First-principles data

Hg2MgS3 [#8] by GGA-PBEsol (remark: doubtful: it relaxed to a cell whose proportions differ from the given one's by over 8%) => formation energy -0.6 eV atom⁻¹
Ta5Cr2 [C2/m] by MACE-MPA-0 (machine-learned potential) => formation energy 0.0 eV atom⁻¹
GaSeS [#2] by DFT-LDA (remark: doubtful: it includes the strain energy of another functional's geometry) => formation energy -0.5 eV atom⁻¹
Ti3C2N [#71] by revTPSS (remark: doubtful: it includes the strain energy of another functional's geometry) => formation energy -1.3 eV atom⁻¹
Al3CuNiPdY3 [#174] by HSE => formation energy -0.7 eV atom⁻¹
CuK5As2 [#166] by SCAN (remark: doubtful: it includes the strain energy of another functional's geometry) => formation energy -0.4 eV atom⁻¹
wolframite-type MoNiO4 by r²SCAN => formation energy -1.9 eV atom⁻¹ [measured: MoNiO4 (C2/m): formation enthalpy = -251.3 kcal/mol (298 K)]
CuAg7 [#69] by PBEsol+D3(BJ) (remark: doubtful: it includes the strain energy of another functional's geometry) => formation energy 0.1 eV atom⁻¹
Cu5MgS5Se [#156] by DFT-LDA => formation energy -0.4 eV atom⁻¹
Co3Cr5 [#65] by MACE-MPA-0 (machine-learned potential) => formation energy 0.1 eV atom⁻¹
TiLa2CaO6 [#148] by MACE-MPA-0 (machine-learned potential) => formation energy -3.4 eV atom⁻¹
AlAg2Ni3 [#12] by r²SCAN => formation energy 0.0 eV atom⁻¹
MoW3O12 [#107] by DFT-LDA => formation energy -2.4 eV atom⁻¹
CaPbSn2O6 [Pmm2] by r²SCAN+rVV10 (remark: doubtful: it includes the strain energy of another functional's geometry) => formation energy -2.1 eV atom⁻¹
HgPdV2S4 [#149] by GGA-PBEsol => formation energy -0.8 eV atom⁻¹
Ag3Ca3SbP2 [#174] by GGA-PBEsol => formation energy -0.7 eV atom⁻¹
Sc5Ru4In [P4/mmm] by PET-OMat-S (machine-learned potential) => formation energy -0.5 eV atom⁻¹
Sn3GaN [Cmcm] by GGA-PBEsol => formation energy 0.2 eV atom⁻¹
BiTiPb2Se6 [#148] by r²SCAN => formation energy -0.6 eV atom⁻¹
Ru4ZnGa5 [P4/mmm] by r²SCAN+SOC => formation energy -0.3 eV atom⁻¹
Zn4Y6CdMg [#123] by MACE-MPA-0 (machine-learned potential) => formation energy -0.3 eV atom⁻¹
NbAlBa2O6 [#225] by SevenNet-l3i5 (machine-learned potential) => formation energy -2.9 eV atom⁻¹
ScTi4Al5 [P4/mmm] by r²SCAN (remark: doubtful: it includes the strain energy of another functional's geometry) => formation energy -0.4 eV atom⁻¹
AlLaBaO4 [#107] by r²SCAN => formation energy -3.4 eV atom⁻¹